Within r2SCAN, a (010)-oriented surface of ZnInGaO4 (indium gallium zinc oxide) in Cmcm (terminated by 2 O over ZnGa) is found to have a perpendicular relaxation of the outermost oxygen atoms away from the slab's central plane of -0.03 Å. A (011)-oriented surface of HfFe2Si2 in Pbcm (terminated by Hf over Si) was studied in r2SCAN, where its perpendicular relaxation of the outermost hafnium atoms away from the slab's central plane equals -0.11 Å. Within r2SCAN, a (210)-oriented surface of rocksalt vanadium mononitride (terminated by VN over VN) is found to have a perpendicular relaxation of the outermost nitrogen atoms away from the slab's central plane of -0.06 Å and a perpendicular relaxation of the outermost vanadium atoms away from the slab's central plane of -0.28 Å. Within r2SCAN+rVV10, a (100)-oriented surface of double perovskite Cs2LiLuCl6 (terminated by a half layer of Cs2Cl2 over LiLuCl4) is found to have a perpendicular relaxation of the outermost chlorine atoms away from the slab's central plane of 0.10 Å and a perpendicular relaxation of the outermost cesium atoms away from the slab's central plane of -0.17 Å. A (20-1)-oriented surface of FeRh2Se4 in C2/m (terminated by Se over Rh, Se and Fe) was studied in r2SCAN, where its perpendicular relaxation of the outermost selenium atoms away from the slab's central plane equals -0.04 Å. A (021)-oriented surface of Ti5B6 in Cmmm (terminated by a half layer of Ti over Ti, Ti and B) was studied in r2SCAN, where its perpendicular relaxation of the outermost titanium atoms away from the slab's central plane equals -0.18 Å. Within r2SCAN, a (0001)-oriented surface of YbCuSi in P6_3/mmc (terminated by a half layer of Yb over CuSi) is found to have a perpendicular relaxation of the outermost ytterbium atoms away from the slab's central plane of -0.27 Å. A (011)-oriented surface of Ba2SnS3F2 in Pnma (terminated by Ba over S) was studied in r2SCAN, where its perpendicular relaxation of the outermost barium atoms away from the slab's central plane equals -0.31 Å.